Simulation summary

Task: estimate the r2SCAN meta-GGA result for Zr3Hf in P-6m2 (spin polarization neglected).
Answer: E_f 0.07 eV per atom

Q: What does r2SCAN+rVV10 give for ZrGeTe3Se in C2/m?
A: The E_f is -0.69 eV per atom.

Task: estimate the r2SCAN+D4 result for N3Cl in Cmc21.
Answer: E_f 0.73 eV per atom

Q: What does r2SCAN meta-GGA give for HgBaS2 in Pmc2_1?
A: The E_f is -1.39 eV per atom.

Task: estimate the r2SCAN+rVV10 result for LiTe7 in Pm-3m.
Answer: E_f -0.18 eV per atom

Q: What does r2SCAN+rVV10 give for SrSbSe2F in P21/c?
A: The E_f is -1.93 eV per atom.

Task: estimate the r2SCAN meta-GGA result for Ga3Re in Cmmm.
Answer: E_f 0.02 eV per atom

Task: estimate the r2SCAN meta-GGA result for Lu4N3 in Pm-3m.
Answer: E_f -1.66 eV per atom

Q: What does GGA-PBE give for Hf2LiN3 in Cmcm?
A: The E_f is -1.47 eV per atom.

Q: What does r2SCAN meta-GGA give for LiCd2Ge in F-43m?
A: The E_f is -0.02 eV per atom.

Task: estimate the r2SCAN meta-GGA result for LiTcB4 in Immm.
Answer: E_f -0.28 eV per atom

Task: estimate the r2SCAN meta-GGA result for lithium orthovanadate in P6_3mc.
Answer: E_f -2.55 eV per atom

Q: What does r2SCAN meta-GGA give for AgMnSb in P4/nmm?
A: The E_f is -0.06 eV per atom.

Task: estimate the r2SCAN+rVV10 result for CsPbBi in Imm2.
Answer: E_f -0.42 eV per atom

Q: What does r2SCAN meta-GGA give for OsTcWSc in Pmma?
A: The E_f is -0.31 eV per atom.

Task: estimate the r2SCAN+rVV10 result for CdNaAs in P4/nmm.
Answer: E_f -0.47 eV per atom